With HSE06, we obtain for a neutral Br monovacancy (VBr) (site 3 of 3) in monoclinic Sr$_{4}$SbBr$_{5}$ (space group C2/m, #12) (30-atom host supercell) a calculated largest E$_{g}$ near the Fermi energy of 0.897 eV, a calculated highest occupied to lowest unoccupied eigenvalue gap of 0.889 eV, a M$_{tot}$ per cell of 1 Bohr magnetons and a maximum atom-resolved spin moment of 0.056 Bohr magnetons.
Calculations on the (100) face of monoclinic PdAuSn$_{6}$Sb$_{2}$ (space group C2, #5) (11.6 Å thick) with HSE06 (remark: doubtful: it includes the strain energy of another functional's geometry) yield a surface energy of 0.34 J m-2.